Calculated properties

compound; space group; functional; daylight transmittance at a film thickness of 10 nm [%]; −Re(ε)/Im(ε) at a wavelength of 350 nm; reflectivity at 350 nm [%]; polarization contrast in reflectance at 350 nm [points]
La₄Ge₃; I-43d; r²SCAN; 28; 0.00; 41; 0